Calculated properties

| Crystal | Space group | System | Method | Remark | Result |
|---|---|---|---|---|---|
| Ga2Co | P4/mmm | biaxial ε_∥ = -1%, (110) plane | rMGGAC | - | electronic density of states near the Fermi level (within about 0.2 eV) 0.513 states/eV per atom; average Fermi velocity 5.519 10⁵ m/s |
| Zr2NbIr2 | Immm | - | DFT-r2SCAN | doubtful: the average over energy may be far from the value at the Fermi level itself, and can even change the other way | electronic density of states near the Fermi level (within about 0.2 eV) 0.838 states/eV per atom |
| BaP | P-6m2 | on the lattice of CaP | WC | - | electronic density of states near the Fermi level (within about 0.2 eV) 0.555 states/eV per atom; average Fermi velocity 2.508 10⁵ m/s |
| PtHfSSe3 | P3m1 | at a pressure of 3 GPa | DFT (LDA) | - | electronic density of states near the Fermi level (within about 0.2 eV) 0.152 states/eV per atom |
| InZnAgTi | P4mm | - | optB86b-vdW | - | electronic density of states near the Fermi level (within about 0.2 eV) 0.574 states/eV per atom; average Fermi velocity 3.851 10⁵ m/s |
| Sc4As3S | Cmmm | - | r²SCAN+SOC | - | electronic density of states near the Fermi level (within about 0.2 eV) 0.232 states/eV per atom |
| Pb2TiS3Se3 | P3m1 | - | r²SCAN+SOC | - | electronic density of states near the Fermi level (within about 0.2 eV) 0.135 states/eV per atom |
| ZnCo2ZrHf | Imm2 | - | DFT-HSE06 | - | electronic density of states near the Fermi level (within about 0.2 eV) 0.530 states/eV per atom; VRH shear modulus G 40.42 GPa; VRH Young's modulus 111.7 GPa; Poisson's ratio (Hill) 0.381; polycrystalline longitudinal elastic wave velocity v_l 4.643 km s⁻¹; S-wave velocity of the polycrystalline material 2.033 km s⁻¹ |
| NbTa2Mo3 | Amm2 | on the lattice of NbW2Mo3 | DFT-r2SCAN | - | electronic density of states near the Fermi level (within about 0.2 eV) 0.601 states/eV per atom; Drude plasma energy ħω_p averaged over directions 7.572 eV; ρ_0λ averaged over transport directions 7.184 10⁻¹⁶ Ω m² |
| W5Ta3 | Cmmm | - | SCAN | - | electronic density of states near the Fermi level (within about 0.2 eV) 0.436 states/eV per atom |
| SrRuSn3 | I4mm | - | OFR2 | - | electronic density of states near the Fermi level (within about 0.2 eV) 0.707 states/eV per atom |
| Al3AgMg3Ge2 | P-62m | - | DFT-HSE06 | - | electronic density of states near the Fermi level (within about 0.2 eV) 0.265 states/eV per atom |
| NbSnBa2O6 | Fm-3m | lattice parameters set to Ba2SnBiO6 values | OFR2 | - | electronic density of states near the Fermi level (within about 0.2 eV) 0.181 states/eV per atom |
| Mg4GaSn | P4/mmm | - | DFT-HSE06 | - | electronic density of states near the Fermi level (within about 0.2 eV) 0.312 states/eV per atom |
| CaPd3Au2 | P6/mmm | - | SCAN | - | electronic density of states near the Fermi level (within about 0.2 eV) 0.488 states/eV per atom |
| AgCuZnPbSe4 | I-4 | - | DFT-PBEsol | - | electronic density of states near the Fermi level (within about 0.2 eV) 0.309 states/eV per atom |
| InTi4C2S | P-6m2 | - | MS0 | - | electronic density of states near the Fermi level (within about 0.2 eV) 0.258 states/eV per atom |
| WC-type NbN | - | -3% uniaxial deformation along [11-20], cell otherwise fixed | r²SCAN+D3(BJ) | - | electronic density of states near the Fermi level (within about 0.2 eV) 0.081 states/eV per atom; strain energy per atom 19.95 meV atom⁻¹; uniaxial stress (tension positive) -20.66 GPa |
| Al2PtIr | Cmme | lattice parameters set to IrCuAl2 values | DFT-r2SCAN | - | electronic density of states near the Fermi level (within about 0.2 eV) 0.407 states/eV per atom |
| Sn2Ti3Zr3Si | P-62m | - | HISS | - | electronic density of states near the Fermi level (within about 0.2 eV) 0.247 states/eV per atom |
| MgSrSi | P4_2/mmc | - | rSCAN | - | electronic density of states near the Fermi level (within about 0.2 eV) 0.172 states/eV per atom |
| ordered Cu3Sn0.5Ge0.5 | P-6m2 | - | LDA (VWN) | - | electronic density of states near the Fermi level (within about 0.2 eV) 0.274 states/eV per atom |
| Al3PdAg2Zr3 | P-62m | lattice parameters set to Zr3Rh2PdAl3 values | OFR2 | - | electronic density of states near the Fermi level (within about 0.2 eV) 0.473 states/eV per atom |
| NiS2 | P-3m1 | on the lattice of NiSe2 | r²SCAN+rVV10 | - | electronic density of states near the Fermi level (within about 0.2 eV) 0.492 states/eV per atom; average Fermi velocity 3.187 10⁵ m/s |